Calculated properties

Q: What does r2SCAN meta-GGA give for BaPd(PO4)2 (C2/m) (at 300 K)?
A: The a-axis lattice thermal conductivity of a single 100 nm grain is 1.9 W/(m·K), the intragrain lattice thermal conductivity along b for a grain size of 100 nm is 3.5 W/(m·K) and the lattice thermal conductivity along the c axis within a single 100 nm grain is 1.4 W/(m·K).

Q: What does HSE06 hybrid DFT give for Va_O–Va_O in beta-gallium sesquioxide?
A: The magnetic moment (q = +2) is 0 Bohr magnetons and the magnetic moment (q = 0) is 0 Bohr magnetons.

Q: What does r2SCAN meta-GGA give for Ga1 In1 S2 Se2 Zn1 (C2)?
A: The √⟨u²⟩ per Cartesian component for Zn at 298 K is 0.114 angstrom, the √⟨u²⟩ per Cartesian component for In at 298 K is 0.107 angstrom, the √⟨u²⟩ per Cartesian component for Ga at 298 K is 0.105 angstrom, the √⟨u²⟩ per Cartesian component for Se at 298 K is 0.104 angstrom and the √⟨u²⟩ per Cartesian component for S at 298 K is 0.106 angstrom.

Q: What does r2SCAN meta-GGA give for iridium-193 Mössbauer spectra of Ba1 Ir2 Si2 (I4/mmm)?
A: The Ir quadrupole splitting is 1.69 mm/s, the principal EFG component V_zz at the Ir site is 11.0 ×10²¹ V/m² and the electric field gradient asymmetry η at the iridium nucleus is 0.00.

Q: What does r²SCAN with HSE06 band edges give for the Ti_i defect in O9 P2 Sr2 Ti1 (Cc) (growth conditions most conducive to defect formation) (remark: further charges may be stable)?
A: The E_form at the VBM (q = +1) is 0.19 eV.

Q: What does r2SCAN meta-GGA give for the 197Au Mössbauer spectrum of Nb14WAu (Cmmm)?
A: The Au quadrupole splitting is -0.91 mm/s, the principal EFG component V_zz at the Au site is -8.37 ×10²¹ V/m² and the electric field gradient asymmetry η at the gold nucleus is 0.39.

Task: estimate the r2SCAN meta-GGA result for La2NiO4 (P42/ncm).
Answer: maximum spin-wave velocity 63 km/s and lowest spin-wave speed c_min 0.52 km/s

Task: estimate the r2SCAN meta-GGA result for Co1 Ge1 La2 (P21/m).
Answer: Curie-Weiss temperature θ_CW 247 K

Q: What does r²SCAN with HSE06's shift give for amorphous As12Te88?
A: The theoretical E_g (Tauc) is 0.694 eV.

Q: What does r²SCAN+rVV10 give for hexagonal CaTa4O11(10-12) grown on orthorhombic ZnGeN2(100)?
A: The separation work is 1.53 J/m² and the interface dipole (ID) is -0.20 eV.

Q: What does r2SCAN meta-GGA give for aluminium orthophosphate (I-4) (remark: signs depend on the cell's orientation)?
A: The lattice-mediated part of the Pockels coefficient r13 is -0.12 pm/V and the lattice-mediated part of the Pockels coefficient r51 is 0.07 pm/V.

Measurements on BaTiO3 (P4mm) find a band gap of 3.3 eV (n-type).
Q: What does evGW0 give for tetragonal barium metatitanate (P4mm) (at the r2SCAN geometry)?
A: The theoretical band gap is 3.72 eV.

Q: What does r2SCAN meta-GGA give for Ir2 Mg3 Sr2 (C2/m)?
A: The principal EFG component V_zz at the Ir site is 16.0 ×10²¹ V/m² and the electric field gradient asymmetry η at the iridium nucleus is 0.94.

Task: estimate the r²SCAN+rVV10 with HSE06 band edges result for a hexagonal WB2(0001)/monoclinic BiSe2(10-1) stack (remark: this method failed a lab check: a barrier's change between two metals on one substrate).
Answer: n-type barrier height 0.39 eV and p-type barrier height 0.31 eV

Q: What does r²SCAN+rVV10 shifted to the HSE06 gap give for Na(NO3)2(O2) (P-1)?
A: The photovoltaic efficiency limit of a 0.5 μm film from direct optical transitions is 14.6 %.

Task: estimate the r²SCAN + spin-orbit coupling result for Ni5RhPt4 (P4/mmm).
Answer: Rh orbital moment for magnetization along the c axis 0.071 Bohr magnetons and orbital moment μ_L of Rh for spins parallel to the a axis 0.075 Bohr magnetons